First-principles data

Formula	Space group	Case	Method	Remark	Surface energy [J/m²]
PdTe	R3m	(11-20) surface, 11.0 Å film	SevenNet-l3i5 (machine-learned potential)	-	0.3
(001)-oriented tetragonal RuGeSi surface	P4/nmm, tetragonal	t_film = 10.7 Å	MS2	doubtful: it includes the strain energy of another functional's geometry	1.3
(11-20)-oriented rhombohedral Ta2VC2 surface	R-3m, rhombohedral	t_film = 9.2 Å	PET-OMAD-S (machine-learned potential)	-	3.5
(010)-oriented monoclinic lanthanum(III) selenide surface	P21/m, monoclinic	t_film = 10.6 Å	PET-MAD-S 1.6 (machine-learned potential)	-	0.7
(100)-oriented monoclinic MnBiS2Br surface	C2/m, monoclinic	t_film = 12.5 Å	DFT-PBEsol	not the ground state	0.4
(110)-oriented β-zinc molybdate surface	-	t_film = 7.2 Å	DFT-HSE06	-	0.4
(110)-oriented tetragonal Mn2GaGe surface	I4mm, tetragonal	t_film = 5.7 Å	DFT-HSE06	doubtful: it includes the strain energy of another functional's geometry	0.9
(0001)-oriented rhombohedral ordered YGa1.5Al1.5 surface	R-3m, rhombohedral	t_film = 9.3 Å	r²SCAN+rVV10	doubtful: it includes the strain energy of another functional's geometry	1.2
(101)-oriented tetragonal RhAuIn4 surface	P4/mmm, tetragonal	t_film = 3.7 Å	DFT-HSE06	doubtful: it includes the strain energy of another functional's geometry	0.7
(010)-oriented monoclinic rubidium superoxide surface	C2/c, monoclinic	t_film = 6.8 Å	DFT-HSE06	doubtful: it includes the strain energy of another functional's geometry	0.1
(111)-oriented cubic Sr2Ca6Ir surface	Fm-3m, cubic	t_film = 13.0 Å	DFT-HSE06	doubtful: it includes the strain energy of another functional's geometry	0.4
Li4BaAs2	R-3m	(11-20) surface, 11.1 Å film	DFT-PBEsol	-	0.8